Calculated properties

* infinite-layer LaNiO2: PBEsol density of states within about 0.2 eV of the Fermi energy 0.315 states/eV per atom, Fermi velocity averaged over the Fermi surface 4.856 10⁵ m/s, maximum site-projected spin moment 0.077 μB, electron spin polarization in an energy window around EF -6.69 %
* Sc3RhIn2 (space group P4/mmm): HSE06 density of states within about 0.2 eV of the Fermi energy 0.423 states/eV per atom
* RuRh2 (space group Immm): LDA+SOC density of states within about 0.2 eV of the Fermi energy 0.957 states/eV per atom
* ScTaB4 (space group Immm): HISS density of states within about 0.2 eV of the Fermi energy 0.101 states/eV per atom